2×1-reconstructed (100) face of silicon with one hydrogen atom chemisorbed on every dimer atom, band of the Si-H stretch of SiH bonded to three Si (2 modes per cell) at the reacting site after the step Si-H* + Si(nPr)Cl3 → Si-Si(nPr)Cl2* + HCl, computational cell 1.2 nm² in area; r2SCAN+rVV10 (remark: the product may have lower forms); intensity-weighted harmonic frequency ΣI_iω_i/ΣI_i 2177 cm⁻¹; anharmonic wavenumber ν̃_anh (Morse approximation) 2097 cm⁻¹; ω_harm (D in place of H) 1565 cm⁻¹
low quartz (O2Si), H_i-N_O associate, charge 0, C1 symmetry, local vibrational mode: the highest of 3, mainly a stretch of N-H; PBEsol at r2SCAN's lattice; ω_harm 3383 cm⁻¹